Within r2SCAN, anti-bixbyite calcium nitride is found to have a volumetric mass density of 2.66 g cm⁻³, a formation energy with respect to competing phases of -63 meV/atom and a cohesive energy (E$_{coh}$) of 4.13 eV atom⁻¹. In the lab, Ca3N2 (Ia-3) shows a density of 2.63 g/cm³ (288 to 298 K).

Pd4PbSb3 (space group P-6m2) was studied in r2SCAN, where its volumetric mass density equals 9.90 g cm⁻³, its formation energy with respect to competing phases equals 15 meV/atom, its cohesive energy (E$_{coh}$) equals 3.76 eV atom⁻¹ and its Fermi-level density of states equals 0.37 per eV per atom.